Calculated properties

| Compound | Space group | Case | Theory | Theoretical energy gap [eV] |
|---|---|---|---|---|
| Ta-Mo compound Ta7Mo | Cmmm | - | PBEsol | 0.00 |
| BAl4PAs4 | Cm | - | LDA | 0.53 |
| BaSr4Ca8 | C2/m | - | r²SCAN | 0.00 |
| barium magnesium silicide BaMgSi | Pnma | - | revPBE0 | 0.95 |
| BaAg4Sb2 | P42/mnm | (001) surface, 11.2 Å film | vdW-DF2 | 0.00 |
| DyTiGe | - | (001) film, about 8 Å thick, with Er for the outermost Dy | PBEsol | 0.00 |
| Fe-Pd-Ag compound Fe2Pd8Ag | C2/m | (100) surface plane, 6.6 Å film | HSE12 | 0.00 |
| ScAgTe2O8 | Cmmm | (100) surface, 10.1 Å film | LDA | 0.00 |
| PdAu3In | Cmcm | (010) surface, 10.7 Å film | HSE06 | 0.00 |
| magnesium cadmium zinc oxide MgCd2ZnO4 | C2/m | (010) surface plane, 7.9 Å film | HSE06 | 1.09 |
| Sc-Ru-Ag compound Sc3RuAg2 | - | (110) film, about 9 Å thick (on the ordered crystal's own axes), with Cu for the outermost Ag | r²SCAN | 0.00 |
| Pt2NiPdAu2Ga2 | P4mm | - | HSE06 | 0.00 |
| yttrium tin carbide Y2SnC | P6_3/mmc | - | HSE06 | 0.00 |
| Nb-Cu compound Nb3Cu2 | I4/mmm | (110) surface plane, 9.2 Å film | MVS | 0.00 |
| Mg-Ga-Al compound Mg3Ga2Al | - | (010) film, about 7 Å thick ({001} on the underlying tetragonal axes), with In for the outermost Mg | HSE06 | 0.00 |
| Ta-Nb-Mo compound Ta5NbMo6 | Immm | (001) surface plane, 13.5 Å film | HSE06 | 0.00 |